Ba2SnGeN in P21/m, monoclinic
functional: r2SCAN+rVV10
colour CIELAB (L*): 67
colour CIELAB (a*): -4
colour CIELAB (b*): 3
colour CIELAB (C*): 5

Rb2HgMnCl6 in Fm-3m, cubic
functional: r2SCAN+U+rVV10
nearest neighbours (Mn–Cl): 2.50 Å
nearest neighbours (Hg–Cl): 2.64 Å
nearest neighbours (Rb–Cl): 3.63 Å

C4H6S4 in P21/c, monoclinic
functional: r2SCAN+rVV10
energy of formation: 0.01 eV/atom

Gd(SeO3)Br in Pnma, orthorhombic
functional: r2SCAN shifted to the HSE06 gap
refractive index at long wavelengths: 1.83
electronic permittivity: 3.35
refractive index at 589 nm: 1.86
birefringence at long wavelengths: 0.089
birefringence at 589 nm: 0.096
Abbe number: 39

La4NiSe3 in P2/c, monoclinic
functional: r2SCAN+rVV10
electrons per atom (filled shells, Se 4p): 4.5
band centre from the Fermi level (filled shells, Se 4p): -4.06 eV

Ca3Ir2Zn9 in Immm, orthorhombic
functional: r2SCAN
interband ε2 (0.5 eV): 105
interband ε2 (0.75 eV): 66
interband ε2 (1 eV): 45
interband ε2 (1.25 eV): 30
interband ε2 (1.5 eV): 19
interband ε2 (2 eV): 15

CsPOS2 in Immm, orthorhombic
functional: r2SCAN with spin–orbit coupling
valence spin splitting: 0.00 meV
valence spin splitting coefficient α: 0.00 eV Å
conduction spin splitting: 0.00 meV
conduction spin splitting coefficient α: 0.00 eV Å

Cu2SeS in I-42d
functional: r2SCAN
unscreened plasma energy of free electrons: 5.07 eV
least unscreened plasma energy over polarisations: 4.89 eV
lowest plasmon: 2.48 eV
width of clear window above plasmon: 0.06 eV
plasmonic quality −ε1/ε2 at 633 nm: 4.5
sunlight absorbed by an opaque piece: 25 %